First-principles data

When AlP (F-43m) with Be on 6.25% of the Al sites (1.5×10²¹ cm⁻³) (periodic array of neutral dopants, at the undoped r2SCAN lattice, no spin-orbit coupling) is calculated with DFT-r2SCAN (remark: not checked against measurements), the penetration of the Fermi level into the valence band is 0.201 eV and the energy difference between the conduction band edge and the Fermi level (E_c − E_F) is 2.121 eV.
When the reaction Ru(CH2CHCH2)2(cod)* → Ru(CH2CHCH2)(CH2CCH2)(cod)* + H* on Ru(0001) precovered with 7.5 O per nm² (1.59 nm² cell, cod: 1,5-cyclooctadiene) is calculated with r2SCAN+rVV10//rev-vdW-DF2 (remark: the same calculation in rev-vdW-DF2 missed its lab check on clean surfaces' barriers; it binds differently on the clean surface), the transition-state energy relative to that on the clean surface, both referenced to the gas phase is 0.68 eV.
We ran HSE06-D3(BJ)//r2SCAN+rVV10 on the etch step *AsH2 + *AsH → *As + AsH3(g) (AsH3 forming from AsH2 and a neighbouring AsH; once the site has reacted with 3 HBr) on clean (110) facet of In0.5Ga0.5As (1.46 nm² cell) (remark: its k-points omit Γ, so the gap may be too wide; the alloy is an ordered stand-in) and found that its calculated E_gap (thin slab, incl. surface states, TS) is 1.87 eV.
We ran DFT-HSE06 on a nearest-neighbor H_i–Al_Y pair in cubic yttrium sesquioxide (Ia-3, No. 206) (charge +2, spin 1/2, on the Y site with 6 O at a mean 2.28 Å, about C1 symmetry, nucleus: O with 1 Al at 1.82 Å and 3 Y at 2.38 to 2.60 Å, 2.93 Å from the atom with the most spin) and found that its integrated p spin density inside the atomic PAW sphere is 0.033 electrons.
We ran DFT-r2SCAN on a Ga atom (bonded to 4 O; 2.58 Å from the defect) at interstitial H (charge +1; as a hydroxyl; nearest metals In at 2.6 Å, Ga at 2.6 Å, In at 2.7 Å, In at 3.1 Å and In at 3.2 Å) in amorphous In-Ga-Zn-O (In:Ga:Zn = 2:1:3) (remark: not checked against measurements; a learned potential made the glass; includes a lasting rearrangement of the glass; without the cell's charged background, about 0.2 eV higher per unit of positive charge; with the core hole its sign may differ) and found that its ΔE_B(Ga 1s, initial state) with respect to the pristine-film Ga average is -0.01 eV and its Ga 1s binding energy shift in the initial-state approximation, relative to the same atom without the defect is -0.13 eV.
We ran CCSD(T)//ωB97X-D3(BJ) on the gas-phase protolysis MoO2(OH)Br + H2O → MoO2(OH)2 + HBr (remark: the same calculation in ωB97M-V missed its lab check on transition metals' reaction enthalpies) and found that its ΔH of reaction at 298 K is 36.2 kJ/mol.
When Ni at the Ru/TiN coincidence phase boundary, (0001) plane of Ru against the N-terminated (111) plane of TiN (one solute atom per 1.01 nm², matched at 16:13 surface cells, rotated by 13.9°, TiN strained by 0.3% and 0.3%) is calculated with DFT-PBEsol (remark: the same calculation in r2SCAN missed its lab check; an idealized interface, with no sites tried inside the TiN), the solute-induced change in the work of separation per solute atom in the Rice-Wang model, solute on the Ru side after fracture (negative = embrittling) is 0.09 eV.
When the reaction O-SiH2(NMe2)* + H2O → O-SiH2(OH)* + HNMe2 (co-reactant's ligand exchange; following O-H* + SiH2(NMe2)2 → O-SiH2(NMe2)* + HNMe2; the grafted Si is bonded to one O of the surface) on (101) surface of α-cristobalite SiO2 with 4.9 Q³ silanols per nm² (1.63 nm² cell) is calculated with transition-state theory on HSE06-D3(BJ)//r2SCAN+rVV10 (remark: r2SCAN+rVV10 missed its lab check on barriers), the log10 of the reaction rate per free site (s⁻¹) from the gas phase at 1 Torr and 100 °C is 0.0, the log10 of the reaction rate per free site (s⁻¹) from the gas phase at 1 Torr and 200 °C is 0.1, the log10 of the reaction rate per free site (s⁻¹) from the gas phase at 1 Torr and 300 °C is 0.2, the log10 of the reaction rate per free site (s⁻¹) from the gas phase at 1 Torr and 400 °C is 0.3, the log10 k for the surface reaction of the adsorbed reactant (k in s⁻¹, 100 °C) is 2.4 and the log10 k for the surface reaction of the adsorbed reactant (k in s⁻¹, 200 °C) is 4.3.
When Pt migration by the vacancy mechanism in ScAl (Pm-3m) (on Al's site, paired with a vacancy of Al) is calculated with RPBE on r2SCAN geometries (remark: not checked against measurements), the E_b(solute–vacancy), with E_b > 0 for attraction is 0.32 eV.
We ran HISS on interstitial H near the interface of amorphous HfO2 on monolayer MoS2 (0.4 Å into the monolayer MoS2 from interface 2, bonded to 1 O at charge +1, bonded to 1 Hf at charge -1) (remark: one site in one model; shallow levels aren't counted) and found that its charge state stable throughout the bandgap of single-layer MoS2 is 1 e.
We ran r2SCAN on HSE06 geometries on C on Al's site next to a vacancy of Al in alpha-Al2O3 (R-3c) (charge 0, spin 1, about C1 symmetry, nucleus: Al with 6 O at 1.81 to 2.05 Å, 10.75 Å from the atom with the most spin) (remark: the ground state is unsure) and found that its quadrupole coupling constant C_Q(²⁷Al) is 5.44 MHz and its atomic spin population (Voronoi partitioning) is -0.006 electrons.
When interstitial N next to a vacancy of Al in Al3Ni (Pnma) (vacancy on the 4c Al site) is calculated with LAK + defect scattering theory (remark: not checked against measurements; a host atom left its site as it relaxed), the isotropic average of the dilute-limit defect resistivity per at.% is 48.7 μΩ cm per at.%.